IrCo2 (space group Fd-3m) by MACE-MPA-0 (machine-learned potential) → lowest optical phonon frequency at Γ (imaginary shown as negative) 49.34 1/cm
MnWN2 (space group P63/mmc, hexagonal) by SevenNet-0 (machine-learned potential) → lowest optical phonon frequency at Γ (imaginary shown as negative) 61.61 1/cm
C10H16N4O4 (space group P21/c, monoclinic), under 2 GPa by PET-OMat-S+D3(BJ) (machine-learned potential) → lowest optical phonon frequency at Γ (imaginary shown as negative) -156.8 1/cm
Ge2N2O (space group Cmc21), +2% uniaxial strain along [010], other dimensions held by PBEsol → lowest optical phonon frequency at Γ (imaginary shown as negative) 139.1 1/cm, mean high-frequency relative permittivity 4.109, direction-averaged n(0) 2.027; vs measured: Ge2N2O (phase not stated): refractive index = 1.8 (film, GeO2 layer nitrided by long ammonia anneal)
Ti2CrIr2NiIn2 (space group P-4m2) by LDA → lowest optical phonon frequency at Γ (imaginary shown as negative) 58.63 1/cm
Co5Cu7 (space group Cmmm) by SevenNet-l3i5 (machine-learned potential) → lowest optical phonon frequency at Γ (imaginary shown as negative) 75.69 1/cm
La6Pt2Au (space group P-31m, trigonal) by PET-OMat-S (machine-learned potential) → lowest optical phonon frequency at Γ (imaginary shown as negative) 31.39 1/cm
Bi4As3Se (space group Pm, monoclinic) by r²SCAN → lowest optical phonon frequency at Γ (imaginary shown as negative) 37.13 1/cm
Ag7Cu (space group Fm-3m, cubic) by SG4 → lowest optical phonon frequency at Γ (imaginary shown as negative) 61.06 1/cm
Pt2Ga (space group P63/mmc, hexagonal) by PBEsol → lowest optical phonon frequency at Γ (imaginary shown as negative) 37.56 1/cm
Ru2CoPt4Cu (space group P4/mmm, tetragonal) by PET-OMat-S (machine-learned potential) → lowest optical phonon frequency at Γ (imaginary shown as negative) 77.28 1/cm
C6H12As2O8 (space group P-1) by rVV10 → lowest optical phonon frequency at Γ (imaginary shown as negative) 48.31 1/cm